DFT results

We ran PBEsol on the (11-20) surface of HfAuAl (P63/mmc) (4.4 Å film) and found that its workfunction is 4.59 eV. When the (110) face of AuMoV2 (P4/mmm) (4.4-Å-thick slab) is calculated with r2SCAN, the workfunction is 4.52 eV. When a (100)-oriented film of Ir2TaScCa (approximately 9 Å thick, with Cu on the outermost Ir sites) is calculated with HSE06 (remark: doubtful), the workfunction is 3.10 eV. We ran PBEsol on a (001)-oriented film of AuNi (approximately 14 Å thick, with Pd on the outermost Au sites) and found that its workfunction is 4.93 eV. We ran r2SCAN+D3(BJ)-ATM+SOC on the (11-20) surface of BaCaIrGa (R3m) (6.5 Å film) and found that its workfunction is 2.68 eV. We ran r2SCAN+rVV10 on the (010) surface of RuRh2Co2Al5 (Cm) (4.1 Å film) and found that its workfunction is 4.74 eV. We ran HSE06 on a bromine substitutional on sulfur (BrS) in a sheet of YSI (1 in every 12 substituted) (remark: doubtful) and found that its workfunction is 3.69 eV. We ran PBEsol on the (100) face of PtY5Se4 (I4/mmm) (8.0-Å-thick slab) and found that its workfunction is 3.23 eV. We ran r2SCAN on the (010) face of orthorhombic SnTi3 (5.2-Å-thick slab) and found that its workfunction is 4.29 eV. We ran r2SCAN on the (110) face of Ir4Ti4Zr5 (I4/m) (22.4-Å-thick slab) and found that its workfunction is 3.45 eV. When the (100) surface of Ba2Sr3Pd (Immm) (8.8 Å film) is calculated with r2SCAN, the workfunction is 2.46 eV. We ran r2SCAN on the (010) surface of Ca3YHf2As6 (C2/m) (17.8 Å film) and found that its workfunction is 4.65 eV. We ran HSE12s on the (101) face of GaCoFe4 (P4/mmm) (10.8-Å-thick slab) and found that its workfunction is 3.75 eV. We ran vdW-DF-cx on the (010) surface of TiNbRu3Al (Amm2) (8.6 Å film) and found that its workfunction is 4.37 eV. When the (110) face of Ga2PdRu (P4/mmm) (10.8-Å-thick slab) is calculated with mBEEF, the workfunction is 4.88 eV. When an ultrathin sheet of AgSeO3 is calculated with HISS, the workfunction is 6.36 eV. We ran SG4 on the (110) face of ZnLaCa (I4mm) (5.1-Å-thick slab) and found that its workfunction is 2.93 eV. When the (110) face of In3PtY4 (P4/mmm) (12.5-Å-thick slab) is calculated with PBEsol, the workfunction is 3.56 eV. When the (010) face of In5Hf6Sb (Cmmm) (19.8-Å-thick slab) is calculated with r2SCAN+SOC, the workfunction is 3.88 eV. We ran r2SCAN on a (100)-oriented film of CrNa3O4 (with a thickness of about 10 Å, orientation given in the ordered crystal's own axes) and found that its workfunction is 3.23 eV. We ran vdW-DF-cx on the (110) face of AlCu2Pd (F-43m) (4.2-Å-thick slab) and found that its workfunction is 4.79 eV. We ran vdW-DF-cx on the (11-20) surface of ScAgGe (P-6m2) (4.3 Å film) and found that its workfunction is 3.92 eV. When the (110) face of InRuZrSc (P4mm) (9.1-Å-thick slab) is calculated with r2SCAN, the workfunction is 4.06 eV. When a (100) film of CaMgGa2Al (about 11 Å thick, with Sn for the outermost Al) is calculated with HISS, the workfunction is 4.04 eV. When the (100) face of HgSn2S3 (I4/mmm) (5.9-Å-thick slab) is calculated with HSE06, the workfunction is 4.55 eV. We ran r2SCAN+rVV10 on the (001) face of Al12Ru (Im-3) (7.5-Å-thick slab) and found that its workfunction is 3.98 eV. When the (110) face of Al3Ag (P4/nmm) (6.1-Å-thick slab) is calculated with r2SCAN, the workfunction is 4.49 eV. When the (110) surface of UAs (Pm-3m) (7.3 Å film) is calculated with HSE06, the workfunction is 3.61 eV. When the (010) surface of TaNb2Mo3 (Amm2) (9.6 Å film) is calculated with r2SCAN, the workfunction is 3.76 eV. When the (110) face of PdYGe2 (P21/m) (8.6-Å-thick slab) is calculated with optPBE-vdW, the workfunction is 4.17 eV. We ran HSE06 on the (11-20) face of V3ZrC4 (R-3m) (4.5-Å-thick slab) and found that its workfunction is 4.06 eV. We ran PBEsol on the (11-20) surface of Sc2Ir3Zn (P-3m1) (13.3 Å film) and found that its workfunction is 4.44 eV.